Simulation summary

Q: What does r2SCAN+rVV10 give for B6As (10-14) in R-3m, no. 166 (remark: may be polar)?
A: The surface energy γ is 2.97 J/m2.

Task: estimate the DFT (r2SCAN) result for Sn2Ag3Li3 (01-15) in R3m, no. 160.
Answer: surface energy γ 0.69 J/m2

Task: estimate the DFT (r2SCAN) result for the (100) surface of Rb3InO3 in P21/c.
Answer: surface energy γ 0.27 J/m2

Task: estimate the DFT (r2SCAN) result for MoTi5Mg4O16 (0 1 -2) in P1, no. 1.
Answer: surface energy γ 1.11 J/m2

Q: What does r2SCAN+U give for CrFe3Zn2O8 (02-21) in R-3m, no. 166 (remark: may be polar)?
A: The surface energy γ is 1.50 J/m2.

Q: What does DFT (r2SCAN) give for Al20LuGd11O48 (0 1 1) in F222, no. 22?
A: The surface energy γ is 1.69 J/m2.

Q: What does DFT (r2SCAN) give for Cu2AgPS4 (1 2 0) in Pmn2_1, no. 31?
A: The surface energy γ is 0.23 J/m2.

Task: estimate the DFT (r2SCAN) result for the (01-12) surface of Mn6Co5Ga in P3m1.
Answer: surface energy γ 2.37 J/m2

Task: estimate the r2SCAN+U result for V2MnK2O7 (2 0 1) in P-42_1m, no. 113 (remark: perhaps lowered by a distortion).
Answer: surface energy γ 0.54 J/m2

Q: What does r2SCAN+rVV10 give for the (530) surface of MgHg4Te5 in Cmc21?
A: The surface energy γ is 0.26 J/m2.

Task: estimate the DFT (r2SCAN) result for the (010) surface of K2Cd3GeP4 in Cm.
Answer: surface energy γ 0.41 J/m2

Task: estimate the DFT (r2SCAN) result for AuBa (2 1 0) in Pnma, no. 62.
Answer: surface energy γ 0.47 J/m2

Q: What does r2SCAN+D4 give for As2Se6S (4 0 1) in C2/m, no. 12?
A: The surface energy γ is 0.08 J/m2.

Q: What does DFT (r2SCAN) give for the (10-2) surface of LiNb5O8 in P21/c?
A: The surface energy γ is 0.63 J/m2.

Task: estimate the DFT (r2SCAN) result for PdPrKO3 (0 0 1) in C2/m, no. 12.
Answer: surface energy γ 0.45 J/m2

Q: What does DFT (r2SCAN) give for Zn5Nb (1 3 1) in Cmmm, no. 65?
A: The surface energy γ is 1.46 J/m2.

Q: What does DFT (r2SCAN) give for WYN2 (0 1 1) in Pnma, no. 62?
A: The surface energy γ is 2.03 J/m2.

Task: estimate the r2SCAN+rVV10 result for YRbSe2 (0001) in R-3m, no. 166.
Answer: surface energy γ 0.59 J/m2

Q: What does r2SCAN+U+rVV10 give for Ni2HgO4 (1 1 0) in I4_1/amd, no. 141 (remark: perhaps lowered by a distortion)?
A: The surface energy γ is 1.12 J/m2.

Q: What does DFT (r2SCAN) give for FeIn8P7F48 (1 1 0) in P1, no. 1?
A: The surface energy γ is 0.08 J/m2.

Q: What does DFT (r2SCAN) give for W8CaBa7O32 (1 1 2) in I-4, no. 82?
A: The surface energy γ is 0.54 J/m2.

Task: estimate the DFT (r2SCAN) result for AlLu3O6 (12-32) in R-3, no. 148.
Answer: surface energy γ 1.63 J/m2

Task: estimate the DFT (r2SCAN) result for RbB6 (1 0 0) in Pm-3m, no. 221.
Answer: surface energy γ 1.03 J/m2

Task: estimate the DFT (r2SCAN) result for YS2 (1 0 2) in P2_1/c, no. 14.
Answer: surface energy γ 0.65 J/m2

Task: estimate the DFT (r2SCAN) result for Ga3CdSr (1 0 3) in I-4m2, no. 119.
Answer: surface energy γ 0.84 J/m2

Task: estimate the DFT (r2SCAN) result for CrV (1 1 1) in Pm-3m, no. 221.
Answer: surface energy γ 2.87 J/m2

Q: What does DFT (r2SCAN) give for the (131) surface of LaHf3N5 in Cmcm?
A: The surface energy γ is 1.48 J/m2.

Q: What does DFT (r2SCAN) give for Ag3AsS4 (1 0 1) in I-42m, no. 121?
A: The surface energy γ is 0.25 J/m2.

Q: What does DFT (r2SCAN) give for Ag2BaGeS4 (0 0 1) in I-42m, no. 121 (remark: may be polar)?
A: The surface energy γ is 0.73 J/m2.

Q: What does DFT (r2SCAN) give for Al12Ac (1 0 1) in I4/mmm, no. 139?
A: The surface energy γ is 0.95 J/m2.

Q: What does DFT (r2SCAN) give for LaCa7F16 (1 1 1) in Fm-3m, no. 225?
A: The surface energy γ is 0.41 J/m2.

Q: What does DFT (r2SCAN) give for RhMg3La (1 1 -1) in P2_1/m, no. 11?
A: The surface energy γ is 0.81 J/m2.